Calculated properties

α-cristobalite SiO2(101) with 4.9 single silanols per nm², reaction O-InMe2* + MeOH → O-InMe(OMe)* + CH4 (co-reactant's ligand exchange; following O-H* + InMe3 → O-InMe2* + CH4; the grafted In is bonded to one O and one OH of the surface), 1.63 nm² cell by HSE06-D3(BJ)//r2SCAN+rVV10 with a ωB97M-V cluster correction (remark: r2SCAN+rVV10 missed its lab check on barriers) → activation energy from the adsorbed state 1.27 eV, ΔETS (vs. separated reactants) 0.42 eV, reverse energy barrier from the product state before desorption 1.44 eV
(2×1) Ge(100) with one hydrogen atom chemisorbed on each atom of the surface dimers, etch step (*Ge)2(*GeH)Ge(OH) + H2O(g) → (*Ge)(*GeH)Ge(OH)2 + *GeH (H2O breaking the Ge-Ge back bond), 1.28 nm² cell by rev-vdW-DF2//r2SCAN+rVV10 (remark: r2SCAN+rVV10 missed its lab check on barriers) → activation energy from the adsorbed state 1.61 eV, ΔETS vs. isolated reactants 1.14 eV, reverse activation energy 0.67 eV